DFT results

[r2SCAN, on the structure from HSEsol] CsYSnS4 [P-1]: ε_∞ (r2SCAN) = 4.54
[r2SCAN, on the structure from HSE06] PbBiO2I [Cmcm]: ε_∞ (r2SCAN) = 6.15
[r2SCAN, on the structure from HSE06] orthorhombic TiHfZn2N4 [#31]: ε_∞ (r2SCAN) = 6.58
[r2SCAN, on the structure from HSEsol] cubic Ga4PbS4 [#205]: ε_∞ (r2SCAN) = 8.09
[r2SCAN, on the structure from HSEsol] tetragonal AlIn2As3 [#119]: ε_∞ (r2SCAN) = 10.35
[r2SCAN, on the structure from HSE06] monoclinic Lu4Li3Na3O9 [#11]: ε_∞ (r2SCAN) = 3.36
[r2SCAN, on the structure from r2SCANh] Ge5Si [C2221]: ε_∞ (r2SCAN) = 23.64
[r2SCAN, on the structure from r2SCAN] monoclinic Sn7Ti6O26 [#15]: ε_∞ (r2SCAN) = 4.99
[r2SCAN, on the structure from HSEsol] tetragonal ZnCdP4 [#76]: ε_∞ (r2SCAN) = 9.01